DFT results

We ran spin-polarised G0W0 from HSE06 on monoclinic CrCoF$_{6}$ (P2$_{1}$/c) (start: HSE06) and found that its HSE06+G0W0 offset of the lowest empty d level above the conduction band minimum is 0.00 eV.